Pd3NiZrHf2As4 in #6 was studied in r2SCAN + spin-orbit coupling (remark: The undoped crystal's own electrons and holes change the coefficient by 10 μV/K or more up to 10²⁰ per cm³ at 300 K, up to 10²¹ at 600 K and up to 10²¹ at 900 K, and the second set's often at heavier doping and lower temperature too. Those values, of which some even have their sign reversed, hang on the overlap, and on giving electrons and holes the same relaxation time. r2SCAN can close a real gap. HSE06 gives these bands no gap), where its intrinsic thermopower at 300 K equals -5 μV/K, its intrinsic thermopower at 600 K equals -3 μV/K and its intrinsic thermopower at 900 K equals -4 μV/K. Within DFT-r2SCAN, ZrCuKS3 in #63 (at 300 K) is found to have a median group speed of heat-carrying modes in the direction of best heat conduction of 2.5 km/s and a median τ of heat-carrying phonons along the κ_max direction of 5.3 ps. Within HSE06 + spin-orbit coupling, CaPtGe2 in Immm is found to have a 300 K conductivity-to-relaxation-time ratio (undoped) of 290 ×10¹⁸ per Ω m s, a 600 K conductivity-to-relaxation-time ratio (undoped) of 290 ×10¹⁸ per Ω m s and a 900 K conductivity-to-relaxation-time ratio (undoped) of 280 ×10¹⁸ per Ω m s. Within r2SCAN + spin-orbit coupling, p-type transport in BaSi7N10 in #7 is found to have a S (900 K, doping 1e+18 cm⁻³) of 768 μV/K, a S (900 K, doping 1e+19 cm⁻³) of 569 μV/K, a S (900 K, doping 1e+20 cm⁻³) of 371 μV/K and a S (900 K, doping 1e+21 cm⁻³) of 174 μV/K. MgRhB in P6222 was studied in DFT-r2SCAN, where its electron-phonon coupling parameter λep equals 0.58, its percentage of the electron-phonon coupling constant λ from the three lowest branches equals 22 %, its SC transition temperature (Tc) equals 2.7 K, its anisotropic superconducting transition temperature equals 2.7 K, its McMillan superconducting critical temperature equals 3.2 K and its Tc^AD equals 3.3 K. Within r2SCAN + spin-orbit coupling, ScCuBaSe3 in #63 (remark: The undoped crystal's own electrons and holes change the coefficient by 10 μV/K or more up to 10¹⁸ per cm³ at 900 K, and the second set's often at heavier doping and lower temperature too. Those values hang on the gap, and on giving electrons and holes the same relaxation time. r2SCAN usually makes a gap too narrow. HSE06 gives these bands a gap of 1.37 eV) is found to have an intrinsic thermopower at 600 K of -9 μV/K and an intrinsic thermopower at 900 K of -41 μV/K. Electrons in α-NaVO3 in C2/c was studied in HSE06 + spin-orbit coupling (remark: The electrons are so heavy that they may hop rather than move in bands, which the calculation assumes), where its S (300 K, doping 1e+18 cm⁻³) equals -854 μV/K, its S (300 K, doping 1e+19 cm⁻³) equals -656 μV/K, its S (300 K, doping 1e+20 cm⁻³) equals -458 μV/K and its S (300 K, doping 1e+21 cm⁻³) equals -260 μV/K. Within r2SCAN+rVV10, Sn3WO6 in C2/c is found to have a root-mean-square displacement of Sn along one axis at 298 K of 0.114 Å, a root-mean-square displacement of W along one axis at 298 K of 0.087 Å and a root-mean-square displacement of O along one axis at 298 K of 0.119 Å. Ba3CdTa2O9 in P-3m1 was studied in DFT-r2SCAN, where its energy above the convex hull equals 0.0 meV per atom, its cohesive energy (E_coh) equals 6.31 eV atom⁻¹, its calculated density equals 7.84 g/cm^3 and its formation energy E_f calculated with spin–orbit coupling (SOC) equals -3.060 eV atom⁻¹. ZnHg2Te3 in #9 was studied in HSE06 + spin-orbit coupling, where its 300 K undoped thermopower along the axis of third-highest σ equals -515 μV/K, its 600 K undoped thermopower along the axis of third-highest σ equals -248 μV/K and its 900 K undoped thermopower along the axis of third-highest σ equals -164 μV/K. Within r2SCAN+rVV10, MgK6Br8 in #225 (at 300 K) is found to have an ω at 50% κph accumulation of 39 cm^-1 and an ω at 90% κph accumulation of 87 cm^-1. Within DFT-r2SCAN, triclinic NdBO3 is found to have a static dielectric constant of 11.9. Experiment gives NdBO3 (phase not stated) a static permittivity of 11 (ceramic, microwave frequency).